At the rev-vdW-DF2 level, the reaction CH3OH* → CH3O* + H* on Rh(211) precovered with 2.8 CH2CHCH2 per nm² (1.07 nm² cell) shows an O–H distance in the transition state, breaking bond of 1.55 Å, a magnitude of the TS imaginary frequency with the slab atoms held fixed of 546 cm-1, a q_ads(TS), net Bader charge of -0.31 e and a ZPE difference between transition state and initial state of -0.21 eV.
According to ωB97M-V/SMD//B3LYP-D4, the aqueous cleavage of the Ge-O bond of Ge(OH)3-OGe(OH)3 (a cluster model of GeO2) by OH⁻ (no further explicit waters, etchant at 1 mol/L, associative path) (remark: this method missed its lab check; with so few waters the separated reactants lie too high, so the etchant seems too reactive) has an electronic energy of the entrance-channel complex relative to the separated-reactant asymptote of -107.8 kJ/mol, an Eel(TS1) − Eel(separated reactants) for Ge–O bond formation with H transfer of -89.6 kJ/mol, a ΔEel(separated reactants → intermediate adduct) of -131.5 kJ/mol, an electronic energy of TS2 (Ge-O bond cleavage) relative to the separated reactants of -94.9 kJ/mol and a product complex (PC) electronic energy relative to infinitely separated reactants of -101.9 kJ/mol.
According to ωB97M-V//ωB97X-D3(BJ), dissociative electron attachment to gas-phase YCl3(py) yielding YCl3⁻ and pyridine (py: pyridine) (remark: not checked against measurements) has a thermodynamic energy threshold E_thr at 0 K of 0.18 eV.
According to HSE06 on r²SCAN geometries, a Ga atom (bonded to 6 O; 3.75 Å from the defect) at an O vacancy holding one H (charge -1; as H on metal; the missing O was bonded to 3 Ga; nearest metals Ga at 1.7 Å, Ga at 1.9 Å, Ga at 2.1 Å, Ga at 3.1 Å and Ga at 3.3 Å) in amorphous Ga2O3 (remark: such values missed their lab check; a learned potential made the glass; metals trap two of the electrons; includes a lasting rearrangement of the glass; the sign means little, as η is near 1) has a ⁷¹Ga NMR quadrupolar coupling parameter C_Q of 6.9 MHz.
According to DFT-HSE06, Mn interstitial migration in zircon-type ZrSiO4 (path: the lowest for long-range travel along one line, charge +3) (remark: the supercell may bias an open shell's anisotropy; not checked against measurements) has a lowest principal component of the activation elastic dipole tensor, transition state minus the orientation average of the ground state (positive if the crystal expands) of -2.3 eV, a middle eigenvalue of ΔP = P_saddle − ⟨P_ground state⟩, with ⟨ ⟩ the average over orientations (positive for lattice expansion) of 1.3 eV and a highest principal value of the activation elastic dipole tensor (saddle point minus orientation-averaged ground state, positive for expansion) of 3.2 eV.
According to r²SCAN+rVV10, the etch step (*N)2(*NH)SiBr + HCl(g) → (*N)2(*NH)SiCl + HBr(g) (HCl replacing Br) on NH2/NH-terminated β-Si3N4(0001) (6.0 NH2/nm², 6.0 NH/nm²) (supercell cross-section 1.50 nm²) (remark: a lower adsorbed state, with the proton already passed, may exist) has a zero-point energy term in the adsorption energy of the pre-reaction complex of 0.04 eV.
At the rev-vdW-DF2//r²SCAN+rVV10 level, the reaction Ru(EtCp)2 → Ru(EtCp)* + EtCp* (dissociative adsorption) on adsorbate-free Ir(111) (periodic surface cell, 1.02 nm²) (remark: not checked against measurements) shows a reaction energy ΔE, separated reactants → product of -2.77 eV and an energy of reaction from isolated reactants to product, at the best site identified of -2.90 eV.
According to LAK on r²SCAN geometries, an O atom (bonded to 3 Ga and 1 Zn; 3.07 Å from the defect) at an O vacancy holding one H (charge +1; as H on metal; the missing O was bonded to 1 Ga and 3 Zn; nearest metals Zn at 1.9 Å, Zn at 1.9 Å, Ga at 2.4 Å, Zn at 3.0 Å and Ga at 3.4 Å) in amorphous InGaZnO_x (In/Ga/Zn molar ratio 1/3/2) (remark: such values missed their lab check; a learned potential made the glass) has an oxygen-17 quadrupolar coupling C_Q of 2.24 MHz.
According to G0W0@ωB97X-D3(BJ)//ωB97X-D3(BJ), gaseous PbF4 (name: lead tetrafluoride) has a vertical ionization energy from occupied level 1 (counted from the HOMO, degenerate levels as one) of 15.5 eV.
According to B3LYP-D4/C-PCM, the third transition state in the aqueous cleavage of the Si-Si bond of SiF3-SiH2OH (a cluster model of silicon) by OH⁻ (3 further explicit waters, etchant at 1 mol/L, associative path; at this point: 3 H transfers) has a d(Si–Si) for the bond to the leaving group of 4.897 Å and an imaginary frequency magnitude of 813 cm-1.
At the DFT-r2SCAN level, an In atom (bonded to 5 O; 2.88 Å from the defect) at an O vacancy holding two H (charge +2; as one H on metal and a hydroxyl; the missing O was bonded to 1 In and 2 Zn; nearest metals Zn at 1.9 Å, Zn at 2.0 Å, In at 2.2 Å, Zn at 2.7 Å and Zn at 3.1 Å) in amorphous InGaZnO_x (In/Ga/Zn molar ratio 5/1/6) (remark: such values missed their lab check, which had only other elements; a learned potential made the glass) shows a ¹¹⁵In NMR quadrupolar coupling parameter C_Q of 283 MHz and an electric field gradient asymmetry parameter of 0.26.
At the HSE06-D3(BJ)//r²SCAN+rVV10 level, the etch step (*NH)2(*O)Si(OH) + HF(g) → (*NH)2SiF(OH) + *OH (HF breaking the Si-O back bond) on NH2/OH/NH-terminated a-Si2N2O (1.7, 3.4 and 3.4 groups/nm², respectively) (site: Si, initial bonds: O 1.62 Å, O 1.66 Å, N 1.70 Å, N 1.73 Å, bond broken: 1.66 Å, cell area: 1.18 nm²) (remark: its edge-sharing tetrahedra may be unusually reactive; one patch of a glass that a learned potential made; one site of one small amorphous model; the product has a lower form; the surface is metastable, as it has a lower form) shows a calculated energy gap Eg of the thin slab with its surface states after reaction, before product desorption of 5.20 eV.
At the DFT-r2SCAN level, N2 as a molecular interstitial in an amorphous InGaZnO4 model obtained by cooling at 270 K ps⁻¹ (located by a void, where at net charge 0 it sits as N2 in molecular form, one N free of metal bonds and the other forming a 2.52 Å In–N bond, electron chemical potential at the CBM, referred to gaseous N2) (remark: a learned potential made the glass; not checked against measurements; without dispersion; one site in one model) shows a defect formation energy, q = 0 of 0.67 eV.
At the PBEsol on r²SCAN geometries level, amorphous Ru80P20 with one Ru atom replaced by Re (average over sites) (remark: not checked against measurements; a learned potential made the glass; sites were chosen for an easy hop of the host's atom) shows an impurity–vacancy binding energy with a neighboring V_Ru (positive values mean attraction) of -0.04 eV and a barrier to jump into a neighbouring Ru vacancy of 1.10 eV.
At the r²SCAN-D4//ωB97X-D3(BJ) level, the reactant complex of the gas-phase ligand exchange NiCl2 + SiH3N(CH3)2 → Ni(N(CH3)2)Cl + SiH3Cl (2S+1 = 3) (remark: not checked against measurements) shows a relative enthalpy ΔH at 298 K (isolated reactants taken as zero) of -117.9 kJ/mol.
According to DFT-r2SCAN, an O vacancy with added NH near the interface of SiO2 on the polar faces of 4H-SiC (0.9 Å into the amorphous SiO2 from interface 1, the Si face (0001) of 4H-SiC against SiO2) (remark: one site in one model; not checked against measurements) has an EB vs. free NH radical, positive if bound, constant charge 0 of 6.16 eV, a binding energy (positive if bound) relative to a free NH radical (Fermi level at the VBM of 4H-SiC) of 6.16 eV, a binding energy (positive if bound) relative to a free NH radical (Fermi level at mid-gap of 4H-SiC) of 6.16 eV and a binding energy (positive if bound) relative to a free NH radical (Fermi level at the CBM of 4H-SiC) of 6.16 eV.
At the harmonic transition-state theory on rev-vdW-DF2 level, the reaction MoHCp(CO)3* → MoHCp(CO)2* + CO* on Mo(110) precovered with 11.4 O per nm² (cell cross-section 1.75 nm^2) (remark: this method missed its lab check on clean surfaces' barriers; the layer has a lower arrangement that the search missed; may be too fast, as any rise to the separated fragments isn't counted) shows a log10 of the reactive sticking coefficient at 300 °C, neglecting site blocking by the layer of 0.0.
According to r²SCAN ΔSCF, the Sn_Hf–Cu_i pair in baddeleyite-type hafnium dioxide (charge -1, atom: O with 2 Hf at 1.97 to 2.10 Å and 1 Sn at 2.22 Å, 2.2 Å from the defect) (remark: such values missed their lab check) has an O 1s core-level shift relative to the same site in the perfect crystal of -0.82 eV, an O 1s binding energy minus its site-averaged value in the defect-free lattice of -1.06 eV, an initial-state term of ΔEB(O 1s) (defective minus perfect crystal, same site) of -0.54 eV and a final-state relaxation contribution to the O 1s BE shift from the perfect-lattice value at the same site of -0.28 eV.
At the harmonic transition-state theory on RPBE//rev-vdW-DF2 level, SiH3N(CH3)2* dissociation into SiH2N(CH3)2* and H* on the Si-terminated (112) surface of tetragonal MoSi2 with 19.4 preadsorbed Mo atoms per nm² (cell cross-section 1.24 nm^2) (remark: the surface itself rearranges; the layer rearranges into a lower form than its reference; the barrier may be far too high, as the top wasn't joined to the reactant; no saddle, as the path falls straight to the products; may be too fast, as any rise to the separated fragments isn't counted; further bonds break past the saddle) shows a log10 of the reaction probability per gas-surface collision at 300 °C of 0.0.
At the ωB97M-V//r²SCAN+rVV10 level, the reaction Ga(C2H5)2* → GaC2H5* + H* + C2H4(g) (β-hydride elimination; the group's β H atom goes to a surface Ga atom that is three or more bonds from its site) at two bonded surface atoms (Ga-H and As-Ga(C2H5)2) on otherwise clean GaAs(110) (1.35 nm² cell) (remark: not checked against measurements) shows a forward activation energy of 1.60 eV, a reverse activation energy from the adsorbed products of 0.73 eV and an Ea,overall incl. desorption (largest energy increase from any state to a later one) of 1.60 eV.
According to DFT-r2SCAN, a Zn atom (bonded to 5 O; 3.80 Å from the defect) at interstitial H (charge -1; as a hydroxyl; nearest metals Zn at 2.5 Å, Zn at 2.7 Å, Zn at 2.8 Å, Zn at 2.8 Å and Ga at 3.0 Å) in amorphous In-Ga-Zn oxide (In:Ga:Zn = 1:1:4) (remark: not checked against measurements; a learned potential made the glass; metals trap two of the electrons, and in HSE06 such forms are almost never as stable as charge +1; without the cell's charged background, about 0.2 eV higher per unit of positive charge; with the core hole its sign may differ) has an initial-state ΔBE(Zn 1s) vs. the Zn mean in the defect-free film of -0.18 eV and a ΔEB(Zn 1s, initial state) with respect to the same site in the defect-free cell of 0.03 eV.
At the DFT-HSE06 level, the C_P–Cd_In pair in InP (indium(III) phosphide) (charge -1, spin 1/2, about C3v symmetry, nucleus: In with 4 P at 2.56 to 2.57 Å, 6.24 Å from the atom with the most spin, mean of 3 alike) (remark: rough, as it's sensitive to the k-mesh; the isotropic part lacks core polarization) shows an isotropic hyperfine coupling constant a_iso for ¹¹⁵In of 5.03 MHz and an anisotropic ¹¹⁵In hyperfine interaction constant b (A∥ = a + 2b) of 2.76 MHz.
At the RPBE + harmonic transition-state theory on rescaled r²SCAN geometries and vibrations level, N interstitial migration in Re (rhenium) in P63/mmc (along the [001] axis of maximum diffusivity) (remark: the same calculation in r2SCAN missed its lab check on diffusivities) shows a log10 of the diffusion coefficient in m²/s at 100 °C of -30.3, a log10 of the diffusion coefficient in m²/s at 400 °C of -19.1, a log10 of the diffusion coefficient in m²/s at 800 °C of -13.9, a diffusion activation energy Q (from the slope of the Arrhenius plot at 400 °C) of 1.87 eV and a log₁₀ of the diffusivity prefactor in m²/s at 400 °C of -5.2.
According to HSE06 on r²SCAN geometries, an O atom (bonded to 2 In and 1 Ga at 1.83 to 2.28 Å) in amorphous InGaZnO_x (In/Ga/Zn molar ratio 3/2/1) (no defects, quench #7) (remark: such values missed their lab check; a learned potential made the glass) has an oxygen-17 quadrupolar coupling C_Q of -3.86 MHz.